La2Ru2GaSi (P4mm); PBEsol; density of states within about 0.2 eV of the Fermi energy 0.815 states/eV per atom
CdPb2ZnO4 (Imm2), at 7.5 GPa; PBEsol; effective mass of electrons 0.51 m_e
BaLi2Se4Si (I-42m); LDA (remark: doubtful: it includes the strain energy of another functional's geometry); heat of formation -1.24 eV per atom
Al2O7Ti2 (C2/c), at a pressure of 12 GPa; HSE06+BSE; exciton binding energy (lowest direct state) 0.992 eV; photon energy of the first optically allowed exciton resonance 3.844 eV; n(589 nm) with excitonic effects 2.192